Simulation summary

We ran DFT-HSE06 on orthorhombic Al3Mn3SiGe2 [Fmm2] and found that its unit-cell parameter a is 4.308 Å, its length of lattice vector b is 12.93 Å, its unit-cell edge length c is 7.960 Å, its volumetric mass density is 6.278 g cm⁻³ and its ⟨dNN⟩ is 2.452 Å.
We ran rev-vdW-DF2 on monoclinic ordered Hf0.25Zr0.75N [C2/m] and found that its N(E) within ~0.2 eV of EF is 0.320 states/eV per atom.
When FeCo2Ni2 [R3m] is calculated with MEAM (force field), the V/N is 11.2 A^3/atom.
When tetragonal Al3PtFe2 [P4/mmm] ([100] axis strained uniaxially by +1%) is calculated with PET-OMat-S (machine-learned potential), the energy relative to the unstrained structure is 0.509 meV atom⁻¹ and the stress along the uniaxial loading direction (positive for tension) is 1.273 GPa.